DFT results

Mg(ClO3)2·2H2O (P21/c, No. 14) was studied in r2SCAN+rVV10, where its V/N equals 11 Å3/atom.

Sn2(PO4)I (Ama2) was studied in r2SCAN+rVV10, where its V/N equals 20 Å3/atom.